formula  symmetry  system  theory  result
delafossite YCuO2  R-3m  +2% (0001) biaxial strain  DFT (r2SCAN)  strain energy per atom 7.038 meV per atom; average in-plane stress (tensile positive) 3.780 GPa
CsSiN  P4/nmm  -  DFT (LDA)  calculated band gap 2.43 eV
HfMgTi2P2  I4mm  -  SevenNet-0 (machine-learned potential)  average volume per atom 16.0 Å^3/atom
Ga3Al3P4N2  P3m1  -3.6% (11-20) biaxial strain  DFT (r2SCAN)  strain energy per atom 33.83 meV per atom; average in-plane stress (tensile positive) -9.177 GPa